Computed values

At the Stillinger-Weber (force field) level, HgZn3SeTe3 (P3m1) shows a GH of 20.01 GPa, a VRH Young's modulus of 53.47 GPa, a C11 of 77.30 GPa, a C12 of 40.73 GPa, a C13 of 40.23 GPa and a C33 of 93.60 GPa.

According to MACE-MPA-0 (machine-learned potential), Mg4SiGeO8 (P3m1) has a GH of 57.23 GPa, a VRH Young's modulus of 145.8 GPa, a highest phonon frequency at q = 0 for the cell used in the calculation of 894.3 cm⁻¹, a Hill-averaged Poisson ratio of 0.273, a polycrystalline longitudinal elastic wave velocity vl of 7.264 km/s and a vt (polycrystal) of 4.057 km/s.